Calculated properties

1. GaAl3N3P (Cm, no. 8): HSE06 hybrid DFT volume 12.8 Å³/atom
2. Ca2SnO4 (Pbam), at 12 GPa: r2SCAN meta-GGA longest distance from Ca to its first shell of neighbours 2.688 Å, change in volume -7.430 %
3. VNi5 (Cmmm): HSE06 hybrid DFT density of states within about 0.2 eV of the Fermi level 0.549 states/eV per atom
4. monoclinic NiTi, +1.2% shear strain between [100] and [010]: PBEsol+DMFT largest lasting moment of a d shell in the paramagnet 0.129 μB, largest instantaneous moment of a d shell 1.630 μB, mass enhancement of the quasiparticles 1.211
5. CsBaSb (P4/nmm, no. 129): HSE06 hybrid DFT mean electron effective mass 0.27 m_e
6. Cd4Zn3S6Se (R3m, no. 160), +0.5% biaxial strain in the (0001) plane: HSE06 hybrid DFT strain normal to the (0001) plane -0.362 %
7. LiZrRuAs (F-43m, no. 216), on the lattice of LiZrRuSb: DFT-LDA density of states within about 0.2 eV of the Fermi level 0.060 states/eV per atom
8. Ta2Pd (P4/nmm, no. 129): HSE06 hybrid DFT (remark: without LO-TO splitting) highest zone-center phonon frequency 197 cm-1
9. lanthanum orthoantimonate (C2/c, no. 15): r2SCAN meta-GGA density 6.434 g/cm³, mean distance to the nearest neighbour 2.025 Å, lattice constant a 7.200 Å, lattice constant b 11.35 Å, lattice constant c 5.106 Å, β of the conventional cell 126.6 °
10. Ra2LaBiO6 (R-3, no. 148): DFT (PBEsol) theoretical band gap 2.22 eV
11. Ti6Zn2C (P4/mmm, no. 123): optPBE-vdW density of states within about 0.2 eV of the Fermi level 0.930 states/eV per atom
12. TiPb2O6 (P-31m, no. 162): DFT (PBEsol) mean electron effective mass 0.24 m_e